DFT results

| Compound | Symmetry | Case | Functional | (0/1+) level relative to the valence band maximum [eV] | (0/1+) level's depth below the conduction band minimum [eV] | (1−/0) level relative to the valence band maximum [eV] | (1−/0) level's depth below the conduction band minimum [eV] |
|---|---|---|---|---|---|---|---|
| monoclinic TeSe5 | C2, no. 5 | F on the Se site, site 4c at 0.11 0.62 0.82 | HSE06 | 0.41 | 0.97 | 0.95 | 0.43 |